Within r2SCAN-D4//ωB97X-D3(BJ), gaseous NbOCl (name: chlorooxoniobium) (remark: not checked against measurements) is found to have a vertical ionization energy of 8.02 eV, an adiabatic ionization energy of 7.89 eV, a vertical electron affinity of 1.45 eV, an adiabatic electron affinity of 1.65 eV and an anion vertical detachment energy of 1.84 eV.

P42/nmc tetragonal ZrO₂ containing 6.25% cerium on the metal sites (coherent with the (111) plane of the polar phase at +3% biaxial strain, in its own most stable orientation, one SQS supercell (Zr₃₀Ce₂O₆₄)) was studied in r2SCAN (remark: not checked against measurements; the tetragonal cell is distorted, and is tetragonal only on average), where its shortest edge of the pseudocubic cell equals 5.154 Å, its middle edge of the pseudocubic cell equals 5.189 Å and its longest edge of the pseudocubic cell equals 5.305 Å.

Within r2SCAN, the Lomer edge dislocation in AlAs (F-43m) (Burgers vector 1/2⟨110⟩, line along ⟨110⟩, glide plane (001), core structure: 5/7 ring, dipole array with cores 20 Å apart) (remark: not checked against measurements; the crystal between the cell's cores is strongly sheared) is found to have a shortest Al-As bond (at the Al core) of 2.36 Å, a longest Al-As bond (at the Al core) of 2.71 Å and a Al-Al bond length (at the Al core) of 2.55 Å.

Within HSE06, an O interstitial complexed with a F interstitial (Oᵢ–Fᵢ) in diamond cubic Si (charge 0, spin 1/2, about Cs symmetry, nucleus: Si with 4 Si at 2.35 to 2.37 Å, 3.16 Å from the atom with the most spin, mean of 2 alike) (remark: this charge is never the stable one; the isotropic part lacks core polarization) is found to have a principal ²⁹Si hyperfine value (smallest in size) of -36.0 MHz, a principal ²⁹Si hyperfine value (middle in size) of -40.2 MHz and a principal ²⁹Si hyperfine value (largest in size) of -40.9 MHz.

H interstitial at the coincidence-site-lattice interface between IrAl(110) and Ta-terminated TaN(0001) with the WC structure (area per solute 1.14 nm², supercell with 9:16 surface cells, rotation angle 5.9°, in-plane strains in TaN of -0.4% and -4.2%) was studied in PBEsol (remark: not checked against measurements; an idealized interface, with no sites tried inside the TaN), where its segregation energy from an interstitial site in bulk IrAl (negative if bound) (most stable site) equals -1.51 eV.

Within r2SCAN, an In atom (bonded to 5 O and 1 H; to 6 O without the defect; 2.09 Å from the defect) at an O vacancy holding two H (charge 0; as two H on metals; the missing O was bonded to 4 In; nearest metals In at 1.9 Å, In at 2.4 Å, In at 2.6 Å, In at 3.5 Å and In at 3.6 Å) in a-In–Ga–Zn–O with cation ratio In:Ga:Zn = 2:1:1 (remark: not checked against measurements; a learned potential made the glass; includes a lasting rearrangement of the glass; with the core hole its sign may differ) is found to have an initial-state In 1s binding-energy shift (relative to its element's mean in the defect-free film) of 0.38 eV and an initial-state In 1s binding-energy shift (relative to the same atom without the defect) of 0.20 eV.

Within r2SCAN+rVV10, a substrate-free film of 6 cation layers cut parallel to (101̄0) from a wurtzite-type ZnO crystal (P63mc) (bare slab subjected to a biaxial strain of -2%) (remark: not checked against measurements; rough) is found to have an energy of a triplet state above the singlet of 3.0 eV.

Within RPBE//rev-vdW-DF2, the reaction H2* + F* → HF* + H* on Si-terminated C49-TiSi2(021) (axes a < c < b) (remark: not checked against measurements) is found to have a reaction energy (each species adsorbed separately) of 0.65 eV.